Computed values

Formula	Space group	Case	Functional	Remark	Isotropic hf interaction constant a of ⁶⁹Ga [MHz]	Dipolar hyperfine coupling T(⁶⁹Ga) (A∥ = A_iso + 2T) [MHz]
wurtzite GaN	P63mc	Fe on Ga's site next to In on Ga's site, charge 0, spin 5/2, about Cs symmetry, nucleus: Ga with 4 N at 1.94 to 1.96 Å, 3.19 Å from the atom with the most spin, mean of 2 alike	DD-PBE0 on HSE06 geometries	the isotropic part lacks core polarization	6.81	1.02